Calculated properties

[PBE0-D3(BJ)//ωB97X-D3(BJ)] gas-phase dissociation GeH2(NMe2)2 → GeH(NMe2)2 + H (remark: not checked against measurements): dissociation energy at 0 K = 3.25 eV
[PBE0-D3(BJ)] the gas-phase reaction Al(CH3O)I2 → AlHI2 + HCHO (remark: the same calculation in ωB97M-V missed its lab check on main-group barriers; the saddle lies below the separated products): single-step activation enthalpy at 298 K = 181.0 kJ/mol, S(TS) − S(reactants) at 298 K and 1 bar, single step = -9 J/(mol K)
[r2SCAN+rVV10] H/Si(111) at 1 ML coverage (one H atop each surface Si), band of the Si-H stretch of SiH bonded to three Si (9 modes per cell), in-plane cell area of 1.2 nm²: avg. bond length (stretching bonds) = 1.496 Å, Cartesian harmonic force constant k coupling the two atoms along their bond = 15.8 eV/Å²
[RPBE//r2SCAN+rVV10] clean InN(11-20) surface, reaction Mg (adatom) + In (top layer) → Mg (top layer) + In (adatom) (incorporation of an adatom), A = 1.40 nm² per surface cell (remark: not checked against measurements): incorporation energy E_inc, negative for favourable incorporation = -1.32 eV
[r2SCAN+rVV10//rev-vdW-DF2] H-elimination step cyclo[C(CH2)CHCHCHCH]* → cyclo[C(CH2)CCHCHCH]* + H* on an Al3Sc(111) slab with Al/Sc termination (remark: the same calculation in rev-vdW-DF2 missed its lab check): activation energy (E_a) relative to the adsorbed reactant state = 1.52 eV, apparent activation barrier, referenced to the gas-phase reactant = -1.10 eV
[scalar-relativistic r2SCAN] Be + Ba system (two neutral atoms in free space), lowest potential curve found, separated-atom asymptote set to zero (remark: not checked against measurements): E_int at R = 0.4 Å = 908.4 eV, E_int at R = 0.45 Å = 678.9 eV, E_int at R = 0.5 Å = 515.4 eV, E_int at R = 0.6 Å = 306.0 eV, E_int at R = 0.7 Å = 189.8 eV, E_int at R = 0.8 Å = 123.9 eV
[DD-PBE0] interstitial O in amorphous Ga-Zn oxide (Ga:Zn = 1:2), at a site where it rests at charge 0 as a peroxide ion, with O bonded to Ga at 1.89 Å, Zn at 2.03 Å, and O bonded to Zn at 2.05 Å, Zn at 2.23 Å, Zn at 2.24 Å, Fermi level at the conduction band minimum, against ½O2 (remark: a learned potential made the glass; not checked against measurements, and a related check on crystals missed; one site in one model): formation energy in charge state 0 = 0.65 eV, formation energy in charge state -2 = -3.13 eV
[transition-state theory on optB88-vdW//r2SCAN+rVV10] a-Al2O3 with an OH site density of 7.2 sites/nm², reaction O-[C3H9Si]* + GaCl3 → O-GaCl2* + [C3H9Si]Cl at a full inhibitor layer of (dimethylamino)trimethylsilane (bound by SiMe3(NMe2) + H* → SiC3H9* + C2H7N; 2.7 per nm²), less one molecule per cell,, 1.11 nm² surface unit cell, gas-phase pressure of 10 Pa (remark: not checked against measurements; one patch of a glass that a learned potential made; the slab has a lower form; with estimated vibrations): log10 of the net rate per site in s⁻¹ at 150 °C, for this reaction in the absence of competing ones = -10.7, log10 of the net rate per site in s⁻¹ at 250 °C, for this reaction in the absence of competing ones = -6.2, log10 of the net rate per site in s⁻¹ at 350 °C, for this reaction in the absence of competing ones = -3.1
[B2GP-PLYP-D3(BJ)//ωB97X-D3(BJ)] the gas-phase ion-pair formation e⁻ + TiPhCl3 → TiCl3⁻ + Ph⁺ + e⁻ (remark: not checked against measurements): E_th (thermochemical, 0 K) = 9.09 eV
[PBEsol] P21/c ZrO2 with 6.25% of the cations replaced by In, charge-balanced by O vacancies at 1.56% site concentration, ε_xx = ε_yy = +2% referred to the polar phase's (001) plane, this phase's own lowest-energy orientation, one SQS realization, Zr30In2O63 (remark: not checked against measurements): pseudocubic lattice parameter, shortest axis = 5.152 Å, b_pc (a_pc ≤ b_pc ≤ c_pc) = 5.161 Å, length of the longest pseudocubic cell edge = 5.362 Å
[LDA] a 5-layer stack of WSe2 in AbA CaC AcA CaC AcA stacking, sites lettered from the bottom, anions in capitals (remark: not checked against measurements): average electrostatic potential at the atoms of layer 2 relative to those of layer 1 (layers numbered from the bottom) = 76.5 mV, average electrostatic potential at the atoms of layer 3 relative to those of layer 2 (layers numbered from the bottom) = 0.9 mV, average electrostatic potential at the atoms of layer 4 relative to those of layer 3 (layers numbered from the bottom) = 0.1 mV, average electrostatic potential at the atoms of layer 5 relative to those of layer 4 (layers numbered from the bottom) = -13.0 mV
[HISS] β-silicon nitride, iridium interstitial (Ir(i)), total spin moment of 1 μB in the 0 charge state and 0 μB in the -1 charge state: generalised configuration coordinate offset ΔQ between the 0 and -1 charge states = 5.60 amu^½ Å, maximum ionic displacement between the 0 and -1 charge states = 0.35 Å
[PBEsol ΔSCF on r2SCAN+rVV10 geometries] monoclinic HfO2(-111) hydroxylated to 2.3 bridged and 2.3 terminal OH groups/nm², C atom (bonded to 3 H and In, and to Hf of the surface) of intact adsorbed InMe3, adsorption density 0.76 nm⁻² (remark: its lab check passed, but had no case like this): C 1s core-level binding energy (CLBE, from the surface's pre-adsorption vacuum level, aligned to one measured peak) = 288.53 eV
[r2SCAN+rVV10] Ca-doped polar orthorhombic Hf0.5Zr0.5O2 (Pca2₁) with Ca on 3.12% of cation sites and charge-compensating vacancies on 1.56% of O sites, (001) film, +2% epitaxial strain, one Zr16Hf15CaO63 SQS supercell: theoretical density = 7.769 g cm⁻³, effective phonon frequency of the polar modes = 282 cm^-1
[PBEsol] theta-tantalum nitride (No. 187), sulfur-on-tantalum substitution (S(Ta)) (remark: a doubtful electronic state; not checked against measurements): lowest principal elastic dipole moment (positive sign: defect expands the lattice) = 1.4 eV, intermediate eigenvalue of the elastic dipole tensor (positive for lattice expansion) = 3.8 eV, P_1 (elastic dipole principal values ordered P_1 ≥ P_2 ≥ P_3, positive for dilatation of the crystal) = 3.8 eV
[harmonic transition-state theory on rev-vdW-DF2] reaction Cu(iPr-amd)* → Cu* + iPr-amd* on Al-terminated θ-CuAl2(001), iPr-amd: N,N'-diisopropylacetamidinate (remark: this method missed its lab check on barriers; the surface itself rearranges; the saddle has no imaginary mode on a rigid slab): base-10 logarithm of the per-site reverse rate constant in s⁻¹ at 300 °C and unit coverages = 6.5